Simulation summary

When the reaction O-H* + Zr(NMe2)4 → O-Zr(NMe2)3* + HNMe2 (first ligand exchange) on hydroxylated hexagonal La2O3(0001), with 10.0 OH per nm² (1.20 nm² cell) is calculated with rev-vdW-DF2//r²SCAN+rVV10 (remark: not checked against measurements), the pre-reaction adsorption energy, negative when bound is -1.67 eV, the net reaction energy including product desorption, from separated reactants to separated products is -2.02 eV, the ΔE_rxn from the separated reactants to the separated products, at the most favourable site found is -2.02 eV and the E(adsorbed products) − E(separated reactants), before desorption is -1.76 eV.
When the etch step (*N)2(*NH)Si(NH2) + HF(g) → (*N)(*NH)SiF(NH2) + *NH (HF breaking the Si-N back bond (to *N), with a neighbouring group of the surface as the proton's relay) on Si₃N₄ (amorphous, surface NH₂: 4.3 nm⁻², surface NH: 4.3 nm⁻²) (surface Si with pre-reaction bonds to N of 1.71, 1.71, 1.81 and 1.85 Å, of which the 1.85 Å one breaks, lateral cell area 1.16 nm²) is calculated with HSE06-D3(BJ)//r²SCAN+rVV10 (remark: not checked against measurements; a proton is already shared or passed in the adsorbed state; one patch of a glass that a learned potential made; one site of one small amorphous model; the surface is metastable, as it has a lower form), the initial-state adsorption energy Ead (negative for binding) is -0.86 eV.
When the reaction Zr(NMe2)4 → Zr(NMe2)3* + NMe2* (dissociative adsorption) on bare Ge(100), with buckled dimers (p(2×2)) (1.28 nm² cell) is calculated with HSE06-D3(BJ)//r²SCAN+rVV10 (remark: not checked against measurements), the pre-reaction adsorption energy, negative when bound is -3.10 eV, the reaction energy ΔE, separated reactants → product is -2.88 eV and the energy of the product at the best site found, relative to the separated reactants is -3.06 eV.
We ran r²SCAN+rVV10 on the ligand transfer O* + TaF5 → O-TaF4* + F*, which hands F to a top Hf atom (originally bonded to 6 O) on m-HfO₂(1̄11), clean surface (cell area 1.31 nm²) (remark: not checked against measurements) and found that its binding energy of the reactant on the surface before reaction (negative if bound) is -3.58 eV and its ΔE_rxn (separated reactants → product) is -3.45 eV.
When the reaction N-H* + SiH3(NiPr2) → N-SiH3* + HNiPr2 (first ligand exchange) on GaN(101̄0) terminated by Ga–NH₂ and N–H groups (one per surface Ga and N, respectively) (simulation cell of area 0.99 nm²) is calculated with r²SCAN+rVV10 (remark: not checked against measurements), the reactant Ead (negative for exothermic adsorption) is -0.63 eV, the reaction energy after byproduct desorption, relative to the separated reactants is -0.19 eV, the energy of the separated products relative to the separated reactants for the best site identified is -0.36 eV, the energy of reaction with all products still adsorbed, relative to the isolated reactants is -0.47 eV and the gaseous product desorption energy is 0.28 eV.
We ran HSE06-D3(BJ)//r²SCAN+rVV10 with a ωB97M-V cluster correction on the reaction Ta-O-H* + SiH3(NiPr2) → Ta-O-SiH3* + HNiPr2 (next cycle's ligand exchange; following O-H* + TaCl5 → O-TaCl4* + HCl and then O-TaCl4* + H2O → O-TaCl3(OH)* + HCl and then O-TaCl3(OH)* + H2O → O-TaCl2(OH)2* + HCl and then O-TaCl2(OH)2* + H2O → O-TaCl(OH)3* + HCl and then O-TaCl(OH)3* + H2O → O-Ta(OH)4* + HCl; the grafted Ta is bonded to one O and one OH of the surface) on α-cristobalite SiO2(101) with 4.9 single silanols per nm² (1.63 nm² cell) (remark: not checked against measurements) and found that its reactant Ead (negative for exothermic adsorption) is -0.92 eV, its reaction energy after byproduct desorption, relative to the separated reactants is -0.92 eV, its energy of reaction with all products still adsorbed, relative to the isolated reactants is -1.48 eV and its gaseous product desorption energy is 0.55 eV.
When the reaction O-H* + Sn(OMe)4 → O-Sn(OMe)3* + MeOH (first ligand exchange) on hydroxylated β-Ga₂O₃(010) with a terminal-OH coverage of 5.8 per nm² and a bridging-OH coverage of 5.8 per nm² (surface supercell of 1.37 nm²) is calculated with HSE06-D3(BJ)//r²SCAN+rVV10 (remark: not checked against measurements; other bonds change too), the pre-reaction adsorption energy, negative when bound is -3.62 eV.
When the reaction O-H* + TiCl4 → O-TiCl3* + HCl (first ligand exchange) on α-Al₂O₃(0001), chlorinated, with terminal Cl and bridging OH coverages of 5.1 and 5.1 nm⁻² (simulation cell of area 1.37 nm²) is calculated with rev-vdW-DF2//r²SCAN+rVV10 (remark: not checked against measurements), the reactant Ead (negative for exothermic adsorption) is -0.24 eV, the reaction energy after byproduct desorption, relative to the separated reactants is 1.62 eV, the energy of the separated products relative to the separated reactants for the best site identified is 1.24 eV, the energy of reaction with all products still adsorbed, relative to the isolated reactants is 1.43 eV and the gaseous product desorption energy is 0.19 eV.
When the ligand transfer F* + B(CH3)3 → CH3* + BF(CH3)2, which hands CH3 to a top Al atom (originally bonded to 5 F) on (112̄0) surface of α-AlF₃ (cell area 1.39 nm²) is calculated with RPBE//r²SCAN+rVV10 (remark: not checked against measurements), the binding energy of the reactant on the surface before reaction (negative if bound) is 0.51 eV, the reaction energy ΔE = E(separated products) − E(separated reactants) is 0.27 eV, the energy of the adsorbed products relative to the separated reactants, before desorption is 0.52 eV and the E_des of the gaseous product is -0.26 eV.
We ran rev-vdW-DF2//r²SCAN+rVV10 on the etch step F2(g) → F (on a further Si) + F (on the site's own Si), with the surface's Si-Si (the named bond) parted (the first reaction of F2 near the Si-Si back bond of (*O)(*Si)(*SiF)SiF; O inserted in one of its back bonds) on fluorine-passivated Si(100)-2×1 surface with one fluorine atom on each dimer atom (in-plane cell area of 1.18 nm²) (remark: not checked against measurements) and found that its initial-state adsorption energy Ead (negative for binding) is -0.19 eV and its ΔE (separated reactants → product) is -6.16 eV.
When the reaction Ga(CH3)3(g) → Ga(CH3)2* + CH3* (dissociative adsorption; Ga(CH3)2 goes to the P atom and CH3 to the In atom) at two bonded surface atoms (bare In and bare P) on clean InP (111)A substrate with the (2×2) surface structure (surface supercell of 1.80 nm²) is calculated with ωB97M-V//r²SCAN+rVV10 (remark: not checked against measurements), the pre-reaction adsorption energy, negative when bound is -0.85 eV and the reaction energy ΔE, separated reactants → product is -1.29 eV.
We ran rev-vdW-DF2//r²SCAN+rVV10 on the reaction GaMe3 → GaMe2* + Me* (dissociative adsorption) on bare W(110) (1.13 nm² cell) (remark: not checked against measurements) and found that its pre-reaction adsorption energy, negative when bound is -1.65 eV, its reaction energy ΔE, separated reactants → product is -2.60 eV and its energy of the product at the best site found, relative to the separated reactants is -2.68 eV.
We ran RPBE//r²SCAN+rVV10 on the etch step (*Ge)(*GeH)(*Si)Si(OH) + HBr(g) → (*Ge)(*Si)SiBr(OH) + *GeH2 (HBr breaking the Si-Ge dimer bond) on Si0.5Ge0.5(100), with OH on each dimer's Si and H on its Ge, on alternate sides of the row (at the Si that starts bonded to O at 1.66, Si at 2.36, Ge at 2.40 and Ge at 2.46 Å, whose 2.46 Å bond breaks, 1.22 nm² cell) (remark: not checked against measurements; one random arrangement of the alloy) and found that its initial-state adsorption energy Ead (negative for binding) is -0.09 eV and its ΔE (separated reactants → product) is -0.33 eV.
When the reaction N-H* + Zr(NMe2)4 → N-Zr(NMe2)3* + HNMe2 (first ligand exchange) on TiN(111), with a full layer of NH in the places of the next N (0.93 nm² cell) is calculated with RPBE//r²SCAN+rVV10 (remark: not checked against measurements), the pre-reaction adsorption energy, negative when bound is 0.80 eV, the net reaction energy including product desorption, from separated reactants to separated products is 0.82 eV, the ΔE_rxn from the separated reactants to the separated products, at the most favourable site found is 0.58 eV, the E(adsorbed products) − E(separated reactants), before desorption is 2.19 eV and the product desorption energy is -1.37 eV.
We ran HSE06-D3(BJ)//r²SCAN+rVV10 on the reaction SiH2Cl2(g) → SiH2Cl* + Cl* (dissociative adsorption; SiH2Cl goes to the N atom and Cl to the Al atom) at two bonded surface atoms (bare Al and bare N) on clean (112̄0) AlN (simulation cell of area 1.07 nm²) (remark: not checked against measurements) and found that its reactant Ead (negative for exothermic adsorption) is -2.85 eV and its product energy relative to the isolated reactants is -3.25 eV.
When the ligand transfer F* + SiCl2(CH3)2 → Cl* + SiFCl(CH3)2, which hands Cl to a top Hf atom (originally bonded to 6 F) on HfOF₂ in amorphous form (cell area 1.39 nm²) is calculated with ωB97M-V//r²SCAN+rVV10 (remark: not checked against measurements; one site of one small amorphous model), the binding energy of the reactant on the surface before reaction (negative if bound) is -0.90 eV, the reaction energy ΔE = E(separated products) − E(separated reactants) is -0.20 eV, the energy of the adsorbed products relative to the separated reactants, before desorption is -0.79 eV and the E_des of the gaseous product is 0.58 eV.